Simulation summary

FeSnF6·6H2O (space group R-3); r2SCAN+U+rVV10; nearest neighbours (O–H) 0.97 Å; nearest neighbours (H–F) 1.74 Å; nearest neighbours (Sn–F) 1.97 Å; nearest neighbours (Fe–O) 2.11 Å
MnNi<sub>15</sub>Ge<sub>4</sub> (space group P4/mmm); r2SCAN; nearest neighbours (Ni–Ge) 2.48 Å; nearest neighbours (Ni–Ni) 2.48 Å; nearest neighbours (Mn–Ni) 2.50 Å
linnaeite (Co<sub>3</sub>S<sub>4</sub>); r2SCAN; nearest neighbours (Co–S) 2.24 Å
SrPd<sub>7</sub>Bi<sub>2</sub>P<sub>2</sub> (space group C2/m); r2SCAN; nearest neighbours (Pd–P) 2.28 Å; nearest neighbours (Pd–Bi) 2.82 Å; nearest neighbours (Sr–Pd) 3.02 Å
GaSnBr3 (space group R3c); r2SCAN+rVV10; nearest neighbours (Sn–Br) 2.78 Å; nearest neighbours (Ga–Br) 3.00 Å
Na6OTe2 (space group P-3m1); r2SCAN; nearest neighbours (Na–O) 2.27 Å; nearest neighbours (Na–Te) 3.25 Å
LaCoGa2 (space group Cmcm); r2SCAN; nearest neighbours (Co–Ga) 2.50 Å; nearest neighbours (La–Co) 2.63 Å
KVO(SO4)2 (space group P212121); r2SCAN; nearest neighbours (S–O) 1.43 Å; nearest neighbours (V–O) 1.55 Å; nearest neighbours (K–O) 2.64 Å
BaCaCu<sub>2</sub>As<sub>2</sub> (space group P-3m1); r2SCAN; nearest neighbours (Cu–As) 2.45 Å; nearest neighbours (Ca–Cu) 3.10 Å; nearest neighbours (Ba–As) 3.39 Å
C<sub>3</sub>H<sub>5</sub>N<sub>3</sub>O<sub>2</sub> (space group Pna2<sub>1</sub>); r2SCAN+rVV10; nearest neighbours (H–N) 1.03 Å; nearest neighbours (C–H) 1.09 Å; nearest neighbours (C–O) 1.23 Å; nearest neighbours (C–N) 1.35 Å
GaIrCl6 (space group C2); r2SCAN+rVV10; nearest neighbours (Ir–Cl) 2.34 Å; nearest neighbours (Ga–Cl) 2.37 Å
Ag<sub>2</sub>PdCl<sub>2</sub>F<sub>2</sub> (space group Cmce); r2SCAN; nearest neighbours (Pd–F) 1.97 Å; nearest neighbours (Pd–Cl) 2.31 Å; nearest neighbours (Ag–F) 2.37 Å
MgGa2SnO6 (space group R3); r2SCAN; nearest neighbours (Ga–O) 1.91 Å; nearest neighbours (Sn–O) 2.03 Å; nearest neighbours (Mg–O) 2.04 Å
Y4ScIn5 (space group P4/mmm); r2SCAN; nearest neighbours (Sc–In) 3.08 Å; nearest neighbours (Y–In) 3.25 Å
monoclinic Cr<sub>5</sub>Te<sub>8</sub>; r2SCAN+rVV10; nearest neighbours (Cr–Te) 2.67 Å
Gd<sub>2</sub>W<sub>2</sub>O<sub>9</sub> (space group Pbcn); r2SCAN; nearest neighbours (W–O) 1.75 Å; nearest neighbours (Gd–O) 2.22 Å
Sc<sub>4</sub>CoRu<sub>2</sub>Sn (space group R-3m); r2SCAN; nearest neighbours (Sc–Co) 2.65 Å; nearest neighbours (Sc–Ru) 2.73 Å; nearest neighbours (Sc–Sn) 2.91 Å
Rb3K3CdBr8 (space group R-3m); r2SCAN+rVV10; nearest neighbours (Cd–Br) 2.82 Å; nearest neighbours (K–Br) 3.25 Å; nearest neighbours (Rb–Br) 3.37 Å
Rb₄Sc₃USe₈ (space group R3̄m, No. 166); r2SCAN+rVV10; nearest neighbours (Sc–Se) 2.76 Å; nearest neighbours (U–Se) 2.89 Å; nearest neighbours (Rb–Se) 3.30 Å
Zn<sub>3</sub>Al<sub>4</sub> (space group C2/m); r2SCAN; nearest neighbours (Zn–Zn) 2.56 Å; nearest neighbours (Zn–Al) 2.60 Å
AgAu<sub>4</sub>Zn<sub>10</sub> (space group R-3m); r2SCAN; nearest neighbours (Au–Zn) 2.60 Å; nearest neighbours (Ag–Zn) 2.61 Å
NaEuCr<sub>2</sub>O<sub>8</sub> (space group I-4m2); r2SCAN; nearest neighbours (Cr–O) 1.64 Å; nearest neighbours (Eu–O) 2.37 Å; nearest neighbours (Na–O) 2.40 Å
CoW(PO4)2 (space group P21/m); r2SCAN+U; nearest neighbours (P–O) 1.49 Å; nearest neighbours (Co–O) 1.97 Å; nearest neighbours (W–O) 2.00 Å
Li<sub>2</sub>ScNpF<sub>8</sub> (space group C2); r2SCAN; nearest neighbours (Li–F) 1.88 Å; nearest neighbours (Sc–F) 2.09 Å; nearest neighbours (Np–F) 2.34 Å
NbFe<sub>2</sub>B (space group Cmcm); r2SCAN; nearest neighbours (Fe–B) 2.13 Å; nearest neighbours (Nb–B) 2.44 Å
Li<sub>4</sub>Er<sub>3</sub>TmS<sub>8</sub> (space group R-3m); r2SCAN; nearest neighbours (Tm–S) 2.69 Å; nearest neighbours (Er–S) 2.70 Å; nearest neighbours (Li–S) 2.71 Å
HfNb<sub>2</sub>Mo<sub>2</sub> (space group Cmcm); r2SCAN; nearest neighbours (Nb–Mo) 2.69 Å; nearest neighbours (Hf–Mo) 2.84 Å
SrBi<sub>2</sub>IrO<sub>6</sub> (space group P2<sub>1</sub>/c); r2SCAN; nearest neighbours (Ir–O) 2.00 Å; nearest neighbours (Bi–O) 2.24 Å; nearest neighbours (Sr–O) 2.46 Å
VCoPdPt (space group I-4m2); r2SCAN; nearest neighbours (Co–Pd) 2.69 Å; nearest neighbours (V–Co) 2.69 Å; nearest neighbours (V–Pt) 2.69 Å
MgAg<sub>6</sub>In (space group P4/mmm); r2SCAN; nearest neighbours (Ag–Ag) 2.89 Å; nearest neighbours (Mg–Ag) 2.92 Å; nearest neighbours (Ag–In) 2.93 Å
FrPtSb (space group P2<sub>1</sub>/c); r2SCAN+rVV10; nearest neighbours (Pt–Sb) 2.57 Å; nearest neighbours (Fr–Pt) 3.37 Å
Li<sub>4</sub>Nb<sub>3</sub>V<sub>3</sub>Sb<sub>2</sub>O<sub>16</sub> (space group Cm); r2SCAN+U; nearest neighbours (Nb–O) 1.87 Å; nearest neighbours (V–O) 1.92 Å; nearest neighbours (Li–O) 1.93 Å; nearest neighbours (Sb–O) 2.03 Å